DFT results

PbIn2Br4 (C2/m)
functional: DFT-HSE06
theoretical VBM–CBM gap: 1.4 eV